Relaxed structures from a DFT study of these cases:
- an O vacancy with added 2 H near the interface of SiO2 on Si(001) (model 2)
- an O vacancy near the interface of SiO2 on Si(001) (model 2)

They can include metastable forms and reference structures, such as a clean host or a free molecule. Learned potentials proposed many of the starting structures, and made any amorphous part.

A periodic cell (H8O83Si167, charge +1, net moment 1 μB), relaxed in r2SCAN:
258
Lattice="12.1738 0 0 0 12.1738 0 0.0833 -0.0539 29.9199" pbc="T T T"
H 12.114 8.182 0.057
Si 9.058 6.954 0.214
Si 7.027 10.75 0.539
Si 4.096 5.244 0.663
O 7.84 7.939 0.661
Si 0.927 0.411 0.81
O 8.59 5.583 0.939
H 3.518 1.229 1.116
Si 10.053 3.012 1.089
O 3.847 6.795 1.053
Si 11.154 7.758 1.091
O 2.035 11.423 1.134
Si 4.903 1.758 1.212
Si 0.014 4.098 1.216
Si 10.903 11.647 1.255
Si 7.305 8.845 1.937
O 2.971 9.097 1.879
Si 6.139 0.054 2.206
Si 8.724 4.59 2.232
Si 1.123 2.336 2.292
Si 4.728 3.756 2.364
Si 3.526 7.648 2.406
Si 2.502 10.563 2.444
Si 9.91 1.152 2.476
Si 12.042 6.069 2.46
Si 10.981 9.658 2.461
Si 6.727 4.27 3.53
Si 5.574 7.998 3.498
Si 7.919 0.661 3.629
Si 9.02 9.188 3.617
Si 4.342 11.494 3.602
Si 2.947 3.004 3.671
Si 1.783 6.675 3.699
Si 10.264 5.457 3.821
Si 0.624 10.224 3.82
Si 11.636 1.813 3.868
Si 6.115 6.124 4.889
Si 3.663 1.158 4.961
Si 7.296 2.475 4.983
Si 2.38 4.836 5.042
Si 9.625 7.349 5.04
Si 4.924 9.712 5.005
Si 8.477 10.994 5.011
Si 0.034 12.107 5.12
Si 10.963 3.653 5.154
Si 1.207 8.43 5.159
Si 5.471 1.821 6.333
Si 4.277 5.477 6.3
Si 1.879 0.565 6.404
Si 9.1 3.032 6.417
Si 7.84 6.702 6.398
Si 11.487 7.888 6.425
Si 3.087 9.095 6.391
Si 6.688 10.359 6.395
Si 10.321 11.54 6.395
Si 0.61 4.267 6.481
Si 6.079 0.01 7.729
Si 4.861 3.645 7.697
Si 3.664 7.273 7.731
Si 9.726 1.193 7.754
Si 1.243 2.394 7.768
Si 8.484 4.869 7.754
Si 12.132 6.088 7.806
Si 7.261 8.532 7.76
Si 10.922 9.73 7.772
Si 2.465 10.923 7.757
Si 7.906 0.581 9.1
Si 11.573 1.778 9.11
Si 3.061 3.029 9.117
Si 6.665 4.227 9.1
Si 10.307 5.458 9.138
Si 1.821 6.716 9.109
Si 5.442 7.922 9.12
Si 9.091 9.122 9.114
Si 0.607 10.338 9.099
Si 4.268 11.578 9.105
Si 2.43 4.874 10.443
Si 6.061 6.075 10.43
Si 3.665 1.196 10.504
Si 7.274 2.381 10.46
Si 10.932 3.6 10.454
Si 9.708 7.312 10.469
Si 1.211 8.541 10.488
Si 4.837 9.768 10.475
Si 8.512 10.948 10.484
Si 12.187 12.136 10.502
Si 9.105 2.955 11.801
Si 0.59 4.257 11.773
Si 4.256 5.479 11.806
Si 7.874 6.683 11.783
Si 11.526 7.953 11.827
Si 6.664 10.379 11.816
Si 1.843 0.571 11.878
Si 5.492 1.771 11.886
Si 3.016 9.2 11.861
Si 10.354 11.511 11.859
Si 1.243 2.46 13.134
Si 8.469 4.814 13.07
Si 12.11 6.089 13.1
Si 3.663 7.342 13.123
Si 7.264 8.537 13.102
Si 9.73 1.147 13.207
Si 4.899 3.655 13.167
Si 10.947 9.721 13.307
Si 6.066 12.109 13.308
Si 2.407 10.953 13.361
Si 10.253 5.443 14.413
Si 1.774 6.759 14.362
Si 11.599 1.836 14.458
Si 3.078 3.045 14.491
Si 6.733 4.241 14.529
Si 5.487 7.948 14.492
Si 9.014 9.12 14.54
Si 7.947 0.506 14.64
Si 0.547 10.382 14.782
Si 4.258 11.504 14.762
Si 2.556 5.016 15.667
Si 10.935 3.66 15.767
Si 6.322 6.187 15.793
Si 9.319 7.12 15.769
Si 7.425 2.441 15.89
Si 12.121 0.202 16.047
Si 3.668 1.302 15.963
Si 1.188 8.383 15.976
Si 4.873 9.569 16.113
Si 8.557 10.863 16.207
O 7.841 6.649 16.413
H 9.895 10.251 16.626
Si 0.628 4.475 16.884
Si 4.223 6.038 17.04
Si 11.389 7.439 16.996
Si 5.567 1.983 17.209
Si 9.356 2.716 17.246
Si 10.123 0.454 17.346
Si 1.785 0.973 17.339
H 12.148 5.888 17.332
Si 3.237 8.231 17.318
Si 6.76 9.924 17.563
O 5.3 3.322 18.095
O 6.004 0.829 18.253
H 2.137 12.068 18.295
Si 1.441 3.053 18.539
O 11.303 7.797 18.57
O 9.15 3.522 18.68
Si 4.275 4.411 18.71
O 3.018 8.531 18.918
O 2.869 3.658 19.036
O 10.149 10.121 19.036
Si 6.026 11.589 19.023
Si 7.264 8.397 19.398
Si 10.554 11.647 19.414
O 6.286 7.089 19.514
O 8.836 7.922 19.485
Si 10.297 8.609 19.554
O 4.541 11.332 19.625
O 0.461 2.963 19.81
O 12.116 11.728 19.876
O 4.881 4.93 20.11
Si 8.923 3.222 20.266
O 7.069 11.682 20.261
O 7.955 1.941 20.414
Si 2.964 8.327 20.532
H 6.987 9.202 20.608
Si 5.4 6.35 20.679
O 9.648 12.106 20.678
O 2.373 0.04 20.833
Si 8.142 0.447 21.013
O 10.323 2.838 20.971
O 8.262 4.482 21.032
O 4.103 7.269 21.009
O 1.471 7.882 20.959
O 11.037 8.679 20.969
Si 3.687 11.265 20.997
Si 11.906 2.752 21.235
O 3.249 9.736 21.246
Si 0.798 12.116 21.21
Si 12.229 7.902 21.749
O 0.217 1.325 21.803
O 11.713 6.376 21.812
O 6.32 5.982 21.962
O 4.605 11.713 22.236
O 0.12 3.862 22.316
O 0.676 10.972 22.313
Si 7.342 4.772 22.35
H 7.943 0.397 22.462
O 6.589 3.39 22.754
Si 12.005 5.298 22.972
O 0.14 8.626 23.199
O 8.233 5.214 23.629
Si 12.235 10.205 23.581
O 1.15 5.808 23.727
Si 4.612 0.001 23.784
O 4.961 1.57 23.772
O 10.72 10.74 23.788
O 10.803 5.312 24.027
Si 6.116 2.629 24.111
O 3.147 11.893 24.409
Si 9.429 4.778 24.642
O 5.72 11.398 24.647
O 9.562 3.164 24.727
O 7.34 1.838 24.832
O 8.213 10.633 24.766
O 0.967 10.492 24.895
O 3.242 5.206 25.001
O 5.606 6.351 24.958
O 6.326 8.875 24.955
Si 9.733 11.087 25.027
O 5.505 3.744 25.094
O 9.676 0.529 25.232
Si 1.661 5.406 25.194
Si 8.844 1.905 25.444
Si 6.739 10.383 25.358
Si 4.745 5.094 25.503
Si 2.397 10.974 25.502
O 0.969 3.983 25.598
Si 6.052 7.597 25.887
O 3.318 9.703 25.891
O 9.217 5.437 26.104
O 1.302 6.62 26.207
O 10.313 10.169 26.221
O 2.914 2.479 26.541
O 7.389 7.238 26.72
O 0.454 1.556 26.806
Si 1.374 2.915 26.758
O 4.865 7.904 26.94
O 2.165 11.766 26.889
O 8.773 2.231 27.022
O 6.689 10.527 26.989
O 4.723 5.159 27.119
H 3.615 2.633 27.183
Si 8.278 6.017 27.288
Si 3.738 8.993 27.296
O 12.027 8.501 27.497
Si 1.101 7.432 27.597
Si 11.135 9.871 27.57
Si 0.905 0.235 27.666
O 7.3 4.81 27.769
O 12.012 11.21 27.844
O 2.434 8.297 27.945
O 5.427 2.914 28.078
O 1.13 3.694 28.138
Si 5.764 4.506 28.155
O 5.512 0.291 28.257
O 4.425 10.054 28.323
Si 5.84 10.865 28.358
O 9.28 0.15 28.492
Si 8.874 1.719 28.535
O 9.151 6.59 28.531
O 0.919 6.28 28.739
O 10.009 9.785 28.759
Si 5.863 1.671 29.037
O 1.266 0.752 29.163
O 7.455 1.821 29.298
Si 1.304 4.784 29.295
O 9.876 2.647 29.399
O 5.485 5.123 29.614
Si 9.391 11.091 29.578
O 2.874 4.708 29.749

A periodic cell (H8O83Si167, charge +1, net moment 1 μB), relaxed in r2SCAN:
258
Lattice="12.1738 0 0 0 12.1738 0 0.0833 -0.0539 29.9199" pbc="T T T"
H 12.13 8.178 0.067
Si 9.068 6.944 0.203
Si 7.018 10.743 0.535
Si 4.109 5.244 0.668
O 7.853 7.924 0.675
Si 0.93 0.402 0.817
O 8.607 5.565 0.92
H 3.52 1.23 1.123
Si 10.059 3.002 1.085
O 3.863 6.794 1.068
Si 11.161 7.751 1.09
Si 4.908 1.756 1.217
Si 0.021 4.092 1.218
O 2.035 11.416 1.155
Si 10.902 11.638 1.261
Si 7.309 8.842 1.935
O 2.973 9.093 1.903
Si 6.14 0.047 2.211
Si 8.73 4.586 2.226
Si 1.127 2.329 2.298
Si 4.733 3.753 2.37
Si 3.534 7.644 2.42
Si 9.909 1.144 2.481
Si 12.048 6.062 2.463
Si 10.981 9.647 2.466
Si 2.503 10.56 2.464
Si 6.732 4.273 3.533
Si 5.583 7.999 3.517
Si 7.918 0.661 3.637
Si 9.018 9.188 3.629
Si 4.348 11.496 3.62
Si 2.951 3.002 3.678
Si 1.782 6.669 3.711
Si 10.264 5.457 3.821
Si 0.617 10.222 3.837
Si 11.635 1.814 3.871
Si 6.124 6.125 4.899
Si 3.668 1.162 4.978
Si 7.298 2.479 4.991
Si 9.628 7.347 5.044
Si 4.927 9.712 5.021
Si 8.477 10.994 5.023
Si 2.387 4.832 5.052
Si 0.029 12.106 5.131
Si 10.964 3.656 5.159
Si 1.211 8.425 5.17
Si 4.28 5.483 6.311
Si 1.877 0.575 6.414
Si 5.475 1.835 6.352
Si 9.098 3.042 6.426
Si 7.843 6.71 6.414
Si 11.482 7.892 6.44
Si 3.086 9.099 6.41
Si 6.69 10.368 6.415
Si 10.319 11.548 6.412
Si 0.605 4.278 6.486
Si 6.079 0.019 7.747
Si 4.872 3.664 7.718
Si 3.666 7.271 7.748
Si 9.725 1.204 7.767
Si 1.24 2.407 7.773
Si 8.492 4.879 7.768
Si 12.135 6.094 7.82
Si 7.267 8.537 7.777
Si 10.921 9.732 7.788
Si 2.458 10.926 7.772
Si 7.906 0.601 9.117
Si 11.57 1.798 9.119
Si 3.052 3.058 9.116
Si 6.67 4.259 9.128
Si 1.815 6.729 9.127
Si 5.444 7.927 9.135
Si 9.092 9.138 9.14
Si 0.603 10.349 9.12
Si 4.262 11.595 9.117
Si 10.303 5.475 9.159
Si 12.183 -0.019 10.511
Si 3.651 1.227 10.494
Si 7.278 2.405 10.473
Si 10.936 3.616 10.471
Si 2.425 4.887 10.465
Si 6.08 6.104 10.477
Si 9.712 7.325 10.497
Si 1.204 8.545 10.511
Si 4.833 9.77 10.476
Si 8.517 10.969 10.504
Si 9.102 2.982 11.824
Si 0.58 4.276 11.805
Si 4.248 5.502 11.826
Si 7.885 6.739 11.849
Si 6.653 10.404 11.812
Si 1.843 0.602 11.877
Si 5.467 1.817 11.872
Si 11.524 7.959 11.86
Si 3.019 9.207 11.867
Si 10.361 11.545 11.884
Si 8.491 4.841 13.107
Si 12.093 6.091 13.15
Si 9.722 1.177 13.24
Si 1.238 2.47 13.158
Si 4.89 3.679 13.185
Si 3.648 7.349 13.15
Si 7.286 8.622 13.164
Si 10.971 9.748 13.319
Si 2.423 10.977 13.334
Si 6.021 12.147 13.259
Si 1.769 6.742 14.405
Si 11.597 1.87 14.51
Si 3.071 3.058 14.521
Si 6.723 4.286 14.541
Si 10.245 5.452 14.498
Si 5.479 7.981 14.5
Si 7.86 0.539 14.595
Si 9.056 9.219 14.609
Si 4.26 11.519 14.749
Si 0.613 10.374 14.753
Si 2.534 4.997 15.719
Si 6.319 6.228 15.811
Si 9.318 7.184 15.772
Si 7.409 2.458 15.851
Si 10.975 3.685 15.872
Si 12.149 0.158 16.019
Si 3.668 1.292 15.97
Si 1.178 8.377 15.98
Si 4.848 9.584 16.12
Si 8.467 10.991 16.14
O 7.825 6.717 16.415
H 10.838 9.566 16.858
Si 11.178 8.11 16.968
Si 0.667 4.479 17.053
Si 4.212 6.038 17.055
Si 5.58 1.992 17.203
Si 9.349 2.593 17.218
Si 10.1 0.249 17.258
Si 3.214 8.233 17.32
Si 1.813 0.848 17.362
Si 6.742 9.955 17.546
H 0.281 5.673 17.861
O 5.356 3.355 18.063
H 2.201 11.851 18.19
O 6.033 0.858 18.264
Si 1.498 2.913 18.536
O 11.21 7.779 18.581
O 9.096 3.342 18.674
Si 4.281 4.379 18.712
O 3.011 8.534 18.922
O 2.933 3.53 19.03
Si 6.021 11.608 19.021
O 9.982 10.061 19.172
Si 7.215 8.386 19.388
Si 10.506 11.574 19.402
O 6.208 7.097 19.482
O 8.754 7.844 19.561
Si 10.22 8.532 19.619
O 4.53 11.376 19.622
O 0.521 2.853 19.826
O 12.077 11.641 19.849
O 4.866 4.907 20.12
Si 8.908 3.173 20.28
O 7.07 11.67 20.256
Si 2.953 8.323 20.533
O 9.653 -0.01 20.649
O 7.914 1.936 20.562
H 6.901 9.208 20.578
Si 5.37 6.34 20.669
O 2.327 0.002 20.811
Si 8.136 0.411 21.046
O 10.338 2.849 20.951
O 8.261 4.47 21.006
O 4.065 7.241 21.022
O 1.453 7.911 20.964
O 10.978 8.592 21.027
Si 3.668 11.268 20.984
Si 11.914 2.69 21.225
O 3.28 9.728 21.241
Si 0.752 12.047 21.184
O 0.148 1.238 21.8
O 11.766 6.306 21.796
Si 12.218 7.854 21.759
O 6.328 5.99 21.934
O 4.57 11.742 22.228
O 0.146 3.783 22.325
Si 7.346 4.777 22.323
O 0.656 10.893 22.284
H 7.958 0.259 22.491
O 6.575 3.414 22.763
Si 12.034 5.23 22.959
O 0.122 8.567 23.222
O 8.249 5.213 23.602
Si 12.226 10.154 23.573
O 1.172 5.747 23.726
Si 4.599 0.011 23.777
O 4.955 1.58 23.782
O 10.717 10.709 23.791
O 10.825 5.275 24.011
Si 6.118 2.634 24.11
O 3.14 11.897 24.419
Si 9.437 4.771 24.619
O 5.714 11.396 24.626
O 9.559 3.156 24.729
O 7.342 1.828 24.819
O 8.21 10.626 24.77
O 0.967 10.465 24.878
O 3.248 5.174 25.034
O 5.603 6.348 24.957
O 6.318 8.873 24.951
Si 9.732 11.074 25.023
O 5.523 3.735 25.122
O 9.678 0.518 25.227
Si 1.665 5.375 25.202
Si 6.729 10.385 25.345
Si 8.844 1.894 25.435
Si 4.758 5.086 25.514
Si 2.39 10.957 25.491
O 0.975 3.956 25.625
Si 6.051 7.594 25.882
O 3.321 9.69 25.879
O 9.222 5.44 26.082
O 1.296 6.601 26.201
O 10.307 10.164 26.23
O 2.914 2.422 26.578
O 7.39 7.234 26.713
O 0.451 1.535 26.824
Si 1.38 2.887 26.779
O 4.871 7.902 26.944
O 2.15 11.729 26.889
O 8.767 2.211 27.018
O 6.674 10.533 26.979
O 4.744 5.166 27.132
H 3.631 2.652 27.179
Si 8.29 6.017 27.271
Si 3.736 8.986 27.286
O 12.021 8.484 27.499
Si 1.099 7.418 27.587
Si 11.13 9.855 27.573
Si 0.903 0.209 27.673
O 7.321 4.809 27.778
O 2.431 8.285 27.933
O 12.005 11.19 27.866
O 5.441 2.918 28.089
O 1.145 3.67 28.16
Si 5.785 4.51 28.163
O 5.504 0.291 28.265
O 4.413 10.052 28.318
Si 5.827 10.864 28.347
O 9.284 0.137 28.497
Si 8.877 1.706 28.531
O 9.159 6.596 28.519
O 0.921 6.268 28.737
O 10.005 9.767 28.767
Si 5.868 1.67 29.04
O 1.274 0.727 29.17
O 7.462 1.806 29.304
Si 1.314 4.778 29.297
O 9.881 2.633 29.398
O 5.5 5.123 29.625
Si 9.391 11.077 29.579
O 2.883 4.715 29.759

A periodic cell (H8O83Si167, charge +1, net moment 1 μB), relaxed in r2SCAN:
258
Lattice="12.1738 0 0 0 12.1738 0 0.0833 -0.0539 29.9199" pbc="T T T"
H 12.112 8.177 0.058
Si 9.053 6.945 0.21
Si 7.035 10.747 0.552
Si 4.095 5.236 0.659
O 7.838 7.935 0.657
Si 0.926 0.41 0.817
O 8.582 5.577 0.937
O 3.847 6.788 1.046
H 3.514 1.222 1.118
Si 10.049 3.006 1.087
Si 11.149 7.751 1.088
O 2.033 11.418 1.131
Si 4.9 1.752 1.211
Si 0.011 4.089 1.215
Si 10.904 11.645 1.26
Si 7.306 8.837 1.938
O 2.969 9.091 1.874
Si 6.138 0.052 2.209
Si 8.72 4.584 2.23
Si 1.121 2.331 2.297
Si 4.726 3.751 2.362
Si 3.525 7.641 2.4
Si 2.5 10.557 2.44
Si 9.907 1.148 2.478
Si 12.039 6.061 2.456
Si 10.979 9.651 2.459
Si 6.724 4.264 3.528
Si 5.572 7.992 3.494
Si 7.917 0.658 3.63
Si 9.02 9.181 3.616
Si 4.339 11.488 3.6
Si 2.946 3 3.671
Si 1.781 6.669 3.693
Si 10.26 5.452 3.816
Si 0.622 10.217 3.816
Si 11.633 1.809 3.869
Si 6.113 6.119 4.885
Si 3.661 1.153 4.958
Si 7.294 2.472 4.983
Si 2.378 4.833 5.04
Si 9.624 7.343 5.038
Si 4.922 9.707 5.001
Si 8.475 10.988 5.008
Si 0.032 12.1 5.117
Si 10.958 3.65 5.151
Si 1.205 8.424 5.154
Si 5.468 1.817 6.331
Si 4.276 5.473 6.296
Si 1.878 0.559 6.401
Si 9.096 3.029 6.415
Si 7.838 6.698 6.394
Si 11.486 7.882 6.422
Si 3.085 9.09 6.385
Si 6.685 10.354 6.391
Si 10.318 11.534 6.391
Si 0.605 4.265 6.475
Si 6.076 0.005 7.725
Si 9.721 1.187 7.749
Si 4.861 3.642 7.693
Si 3.662 7.269 7.726
Si 1.234 2.391 7.757
Si 8.482 4.866 7.752
Si 12.128 6.082 7.805
Si 7.26 8.528 7.755
Si 10.92 9.724 7.767
Si 2.465 10.917 7.755
Si 7.902 0.576 9.096
Si 11.566 1.774 9.103
Si 3.051 3.027 9.1
Si 6.664 4.226 9.097
Si 10.302 5.452 9.139
Si 1.82 6.712 9.102
Si 5.441 7.918 9.114
Si 9.089 9.117 9.11
Si 0.604 10.336 9.093
Si 4.269 11.57 9.104
Si 2.429 4.869 10.432
Si 6.061 6.076 10.427
Si 3.647 1.196 10.484
Si 7.27 2.377 10.454
Si 10.924 3.591 10.452
Si 9.705 7.309 10.466
Si 1.212 8.54 10.478
Si 4.847 9.761 10.476
Si 8.509 10.942 10.479
Si 12.177 12.133 10.496
Si 9.101 2.938 11.806
Si 0.59 4.251 11.759
Si 4.254 5.474 11.797
Si 7.87 6.686 11.786
Si 11.529 7.951 11.817
Si 6.674 10.372 11.825
Si 1.832 0.569 11.867
Si 5.467 1.778 11.857
Si 3.017 9.197 11.852
Si 10.346 11.508 11.858
Si 1.236 2.457 13.124
Si 8.462 4.807 13.058
Si 12.115 6.086 13.081
Si 3.662 7.336 13.11
Si 7.285 8.536 13.13
Si 9.704 1.125 13.224
Si 4.898 3.653 13.161
Si 10.958 9.719 13.299
Si 2.398 10.949 13.346
Si 6.028 12.126 13.268
Si 11.594 1.83 14.45
Si 10.259 5.43 14.384
Si 1.775 6.749 14.352
Si 3.078 3.038 14.482
Si 6.737 4.232 14.53
Si 5.481 7.938 14.484
Si 7.868 0.503 14.621
Si 9.066 9.085 14.572
Si 4.244 11.503 14.736
Si 0.551 10.368 14.776
Si 10.944 3.668 15.746
Si 2.563 5.01 15.657
Si 6.316 6.179 15.787
Si 9.329 7.071 15.777
Si 3.72 1.308 15.949
Si 7.452 2.44 15.897
Si 0.049 0.225 16.025
Si 1.155 8.356 15.972
Si 8.276 10.766 16.012
Si 4.785 9.546 16.081
O 7.839 6.633 16.409
Si 0.641 4.453 16.866
H 9.431 11.356 16.86
Si 4.22 6.036 17.036
Si 11.385 7.374 17.008
Si 5.601 1.997 17.204
Si 9.391 2.742 17.25
Si 1.86 0.977 17.331
H 12.153 5.861 17.348
Si 3.19 8.21 17.304
Si 10.484 0.684 17.514
Si 6.635 9.894 17.528
O 5.312 3.331 18.09
O 6.021 0.84 18.252
H 2.169 12.067 18.3
Si 1.458 3.039 18.526
O 11.277 7.754 18.574
O 9.135 3.551 18.674
Si 4.281 4.412 18.704
O 3.012 8.538 18.902
O 10.252 10.152 18.928
O 2.876 3.663 19.025
Si 6.028 11.594 19.004
Si 7.222 8.411 19.372
O 6.309 7.059 19.51
O 8.816 8.03 19.469
Si 10.307 8.655 19.517
Si 10.661 11.641 19.453
O 4.562 11.369 19.659
O 0.491 2.959 19.806
O 12.198 11.632 19.983
O 4.874 4.928 20.111
O 7.129 11.646 20.194
Si 8.932 3.215 20.256
O 8.004 1.904 20.391
Si 2.964 8.337 20.518
H 6.889 9.213 20.569
Si 5.402 6.345 20.674
O 9.69 12.046 20.688
O 2.428 0.085 20.905
O 10.342 2.848 20.948
O 1.469 7.896 20.947
O 11.041 8.727 20.939
Si 8.182 0.405 20.983
O 8.252 4.455 21.037
O 4.111 7.282 20.988
Si 3.718 11.273 21.031
Si 11.923 2.769 21.224
O 3.247 9.747 21.228
Si 0.857 12.133 21.287
Si 12.222 7.936 21.729
O 0.229 1.349 21.812
O 11.695 6.414 21.808
O 6.313 5.969 21.962
O 0.126 3.898 22.288
Si 7.325 4.75 22.349
O 4.65 11.66 22.281
H 7.946 0.35 22.427
O 0.765 11.041 22.441
O 6.563 3.369 22.74
Si 11.992 5.325 22.958
O 0.144 8.653 23.18
O 8.208 5.182 23.637
Si 0.084 10.213 23.63
O 1.127 5.828 23.733
Si 4.619 -0.02 23.82
O 4.947 1.554 23.787
O 10.738 10.744 23.811
O 10.78 5.311 24.001
Si 6.103 2.619 24.108
O 3.148 11.862 24.429
Si 9.42 4.764 24.636
O 9.569 3.151 24.728
O 5.728 11.409 24.708
O 7.337 1.841 24.825
O 8.218 10.614 24.78
O 3.23 5.205 24.987
O 5.592 6.351 24.962
O 6.313 8.874 24.97
O 0.97 10.445 24.969
Si 9.735 11.08 25.041
O 5.496 3.742 25.082
O 9.666 0.521 25.241
Si 1.651 5.407 25.191
Si 8.838 1.9 25.445
Si 6.747 10.372 25.387
Si 4.731 5.088 25.497
Si 2.407 10.955 25.539
O 0.96 3.981 25.591
Si 6.049 7.588 25.895
O 3.34 9.693 25.926
O 9.219 5.422 26.101
O 1.304 6.615 26.216
O 10.315 10.163 26.236
O 2.916 2.49 26.519
Si 1.373 2.912 26.749
O 7.397 7.227 26.708
O 0.46 1.548 26.804
O 2.181 11.766 26.916
O 8.761 2.225 27.023
O 4.876 7.885 26.968
O 6.709 10.501 27.019
O 4.708 5.142 27.113
H 3.612 2.609 27.174
Si 8.277 6.004 27.282
Si 3.752 8.975 27.327
O 12.034 8.497 27.509
Si 1.105 7.424 27.608
Si 11.143 9.867 27.581
Si 0.91 0.234 27.676
O 7.29 4.801 27.758
O 12.019 11.207 27.853
O 2.441 8.28 27.966
O 5.424 2.899 28.072
O 1.131 3.688 28.131
Si 5.755 4.494 28.146
O 5.516 0.275 28.262
O 4.439 10.033 28.356
Si 5.852 10.85 28.38
O 9.279 0.145 28.493
Si 8.87 1.713 28.535
O 9.146 6.576 28.528
O 0.915 6.27 28.747
O 10.017 9.781 28.771
Si 5.861 1.66 29.036
O 1.26 0.761 29.172
O 7.452 1.814 29.302
Si 1.301 4.772 29.294
O 9.872 2.643 29.397
O 5.479 5.11 29.605
Si 9.395 11.089 29.584
O 2.871 4.696 29.752
